First-principles data

Co3Ir (Pm-3m) was studied in r2SCAN, where its absorption cross section per particle volume (C_abs/V) for a small sphere immersed in water, 400 to 700 nm equals 11 μm²/μm³ and its absorption cross section per particle volume (C_abs/V) for a small sphere immersed in water, 700 to 1350 nm equals 3.8 μm²/μm³. Y3CoGa3Sn2 (P-62m) was studied in r2SCAN, where its absorption cross section per particle volume (C_abs/V) for a small sphere immersed in water, 400 to 700 nm equals 10 μm²/μm³ and its absorption cross section per particle volume (C_abs/V) for a small sphere immersed in water, 700 to 1350 nm equals 3.9 μm²/μm³. In6GaBi4 (P-6m2) was studied in r2SCAN+rVV10, where its absorption cross section per particle volume (C_abs/V) for a small sphere immersed in water, 400 to 700 nm equals 7.6 μm²/μm³ and its absorption cross section per particle volume (C_abs/V) for a small sphere immersed in water, 700 to 1350 nm equals 1.9 μm²/μm³. Y2Ru3Al (P63/mmc) was studied in r2SCAN, where its absorption cross section per particle volume (C_abs/V) for a small sphere immersed in water, 400 to 700 nm equals 13 μm²/μm³ and its absorption cross section per particle volume (C_abs/V) for a small sphere immersed in water, 700 to 1350 nm equals 4.0 μm²/μm³. Within r2SCAN, YMg3Pt (P21/m) is found to have an absorption cross section per particle volume (C_abs/V) for a small sphere immersed in water, 400 to 700 nm of 21 μm²/μm³ and an absorption cross section per particle volume (C_abs/V) for a small sphere immersed in water, 700 to 1350 nm of 4.5 μm²/μm³. NiAl (Pmmn) was studied in r2SCAN, where its absorption cross section per particle volume (C_abs/V) for a small sphere immersed in water, 400 to 700 nm equals 19 μm²/μm³ and its absorption cross section per particle volume (C_abs/V) for a small sphere immersed in water, 700 to 1350 nm equals 8.7 μm²/μm³. Within r2SCAN, CuMnS2 (I-42d) is found to have an absorption cross section per particle volume (C_abs/V) for a small sphere immersed in water, 400 to 700 nm of 7.7 μm²/μm³ and an absorption cross section per particle volume (C_abs/V) for a small sphere immersed in water, 700 to 1350 nm of 30 μm²/μm³. ErMgPd (P-62m) was studied in r2SCAN, where its absorption cross section per particle volume (C_abs/V) for a small sphere immersed in water, 400 to 700 nm equals 27 μm²/μm³ and its absorption cross section per particle volume (C_abs/V) for a small sphere immersed in water, 700 to 1350 nm equals 5.2 μm²/μm³. RhPt2 (Immm) was studied in r2SCAN, where its absorption cross section per particle volume (C_abs/V) for a small sphere immersed in water, 400 to 700 nm equals 9.7 μm²/μm³ and its absorption cross section per particle volume (C_abs/V) for a small sphere immersed in water, 700 to 1350 nm equals 2.1 μm²/μm³. Within r2SCAN, AuHfN (I4/mmm) is found to have an absorption cross section per particle volume (C_abs/V) for a small sphere immersed in water, 400 to 700 nm of 20 μm²/μm³ and an absorption cross section per particle volume (C_abs/V) for a small sphere immersed in water, 700 to 1350 nm of 4.1 μm²/μm³. Ni4AlSi3 (R3) was studied in r2SCAN, where its absorption cross section per particle volume (C_abs/V) for a small sphere immersed in water, 400 to 700 nm equals 14 μm²/μm³ and its absorption cross section per particle volume (C_abs/V) for a small sphere immersed in water, 700 to 1350 nm equals 3.9 μm²/μm³. Within r2SCAN, PdAg2Zn3 (Cmmm) is found to have an absorption cross section per particle volume (C_abs/V) for a small sphere immersed in water, 400 to 700 nm of 37 μm²/μm³ and an absorption cross section per particle volume (C_abs/V) for a small sphere immersed in water, 700 to 1350 nm of 0.62 μm²/μm³. Within r2SCAN, TaIr2Zn (Pmmm) is found to have an absorption cross section per particle volume (C_abs/V) for a small sphere immersed in water, 400 to 700 nm of 10 μm²/μm³ and an absorption cross section per particle volume (C_abs/V) for a small sphere immersed in water, 700 to 1350 nm of 5.0 μm²/μm³. Within r2SCAN, Sc2Pt2GeSi3 (Cm) is found to have an absorption cross section per particle volume (C_abs/V) for a small sphere immersed in water, 400 to 700 nm of 12 μm²/μm³ and an absorption cross section per particle volume (C_abs/V) for a small sphere immersed in water, 700 to 1350 nm of 4.0 μm²/μm³. Within r2SCAN, Ni2Sb3 (R-3c) is found to have an absorption cross section per particle volume (C_abs/V) for a small sphere immersed in water, 400 to 700 nm of 12 μm²/μm³ and an absorption cross section per particle volume (C_abs/V) for a small sphere immersed in water, 700 to 1350 nm of 3.6 μm²/μm³. Within r2SCAN, ZrTa2B6 (P6/mmm) is found to have an absorption cross section per particle volume (C_abs/V) for a small sphere immersed in water, 400 to 700 nm of 23 μm²/μm³ and an absorption cross section per particle volume (C_abs/V) for a small sphere immersed in water, 700 to 1350 nm of 3.4 μm²/μm³.